Simulation summary

With HSE, we obtain for As on the Si site (As_{Si}) in Rh4YSi2 (space group P42/mnm) (1 in 8) a substitution energy of 0.36 eV.

With r2SCAN+rVV10, we obtain for Co on the Nb site (Co_{Nb}) in Al2Nb3C (space group P4132) (1 in 12) a substitution energy of 2.07 eV.